Formula & System & Functional & Remark & Half the slab's total excess 2D stress along the 4.89 Å lattice vector (tensile positive) [N/m] & Half the slab's total excess 2D stress perpendicular to the 4.89 Å lattice vector (tensile positive) [N/m] & Magnitude of the shear component of the excess stress per face along the 4.89 Å axis [N/m] \\
\hline
isolated slab with 8 metal-atom layers built from bulk ferroelectric Pca21 Hf$_{0.5}$Zr$_{0.5}$O$_{2}$ in the (101) orientation & polar axis c, Hf and Zr in alternate planes, at -3% biaxial strain, bare, faces named by its polarization as cut & r2SCAN+rVV10 & not checked against measurements; the film left that phase as it relaxed, and what it became depends on the search & 0.37 & 15.31 & 0.14 \\